Computed values

We ran TM on RuPt2Ni2Ga5 [P4mm] and found that its density of states within about 0.2 eV of the Fermi energy is 0.410 states/eV per atom.

We ran BEEF-vdW on PtNi2 [P-3m1] and found that its density of states within about 0.2 eV of the Fermi energy is 1.586 states/eV per atom, its average band velocity magnitude at E_F is 2.772 10⁵ m/s, its spin polarization near E_F is -76.27 % and its highest spin moment of any atom is 0.747 Bohr magnetons.

When LaPdSi2 [Cmcm] (+1.5% (001) biaxial strain) is calculated with hybrid DFT (HSE06) (remark: doubtful: the k-mesh, or the interpolation on it, may be too coarse), the density of states within about 0.2 eV of the Fermi energy is 0.348 states/eV per atom.

We ran SCAN+rVV10 on GdZnSi [P-6m2] and found that its density of states within about 0.2 eV of the Fermi energy is 0.358 states/eV per atom, its average band velocity magnitude at E_F is 5.498 10⁵ m/s, its spin polarization near E_F is -15.02 % and its highest spin moment of any atom is 6.997 Bohr magnetons.

We ran HSEsol on Y2Co5As2 [P4/mmm] (fixed Y2Co5P2 cell) and found that its density of states within about 0.2 eV of the Fermi energy is 0.189 states/eV per atom, its spin polarization near E_F is -20.45 % and its highest spin moment of any atom is 1.781 Bohr magnetons.

We ran hybrid DFT (HSE06) on SrRh2SiGe [P4/nmm] (remark: doubtful) and found that its density of states within about 0.2 eV of the Fermi energy is 0.406 states/eV per atom.

We ran WC on HfMnCoRh [F-43m] and found that its density of states within about 0.2 eV of the Fermi energy is 0.504 states/eV per atom, its average band velocity magnitude at E_F is 3.237 10⁵ m/s, its spin polarization near E_F is 25.40 % and its highest spin moment of any atom is 3.634 Bohr magnetons.

When V7Rh [I4/mmm] is calculated with DFT (PBEsol), the density of states within about 0.2 eV of the Fermi energy is 0.845 states/eV per atom.

We ran SCAN+rVV10 on Ag2Al3 [I4/mmm] and found that its density of states within about 0.2 eV of the Fermi energy is 0.221 states/eV per atom.

We ran optB88-vdW on TaNb3AsP3 [Cm] (at 5 GPa) and found that its density of states within about 0.2 eV of the Fermi energy is 0.141 states/eV per atom.

We ran DFT (r2SCAN) on Fe3Ni5 [R-3m] (-1.6% (0001) biaxial strain) and found that its density of states within about 0.2 eV of the Fermi energy is 0.762 states/eV per atom, its spin polarization near E_F is -63.86 %, its highest spin moment of any atom is 2.873 Bohr magnetons, its ΔE vs. the undeformed cell is 7.425 meV/atom and its avg. in-plane stress (+ = tension) is -7.022 GPa.

We ran DFT-LDA on Mn6PtAl [Pm-3] and found that its density of states within about 0.2 eV of the Fermi energy is 1.657 states/eV per atom, its spin polarization near E_F is 23.62 % and its highest spin moment of any atom is 2.571 Bohr magnetons.

When LaLi5 [F-43m] is calculated with DFT (PBEsol) (remark: doubtful: the average over energy may be far from the value at the Fermi level itself, and can even change the other way), the density of states within about 0.2 eV of the Fermi energy is 0.608 states/eV per atom.

When SrMnAl6 [P4/mmm] is calculated with PBEsol+SOC, the density of states within about 0.2 eV of the Fermi energy is 0.501 states/eV per atom, the highest spin moment of any atom is 2.402 Bohr magnetons and the largest absolute orbital contribution to an atom's magnetic moment is 0.023 Bohr magnetons.

We ran AM05 on Cu3Au-type TiIr3 (external pressure of 2 GPa) and found that its density of states within about 0.2 eV of the Fermi energy is 0.687 states/eV per atom and its average band velocity magnitude at E_F is 4.819 10⁵ m/s.

When 1T-HfTe2 [P-3m1] is calculated with rev-vdW-DF2, the density of states within about 0.2 eV of the Fermi energy is 0.291 states/eV per atom and the average band velocity magnitude at E_F is 4.507 10⁵ m/s.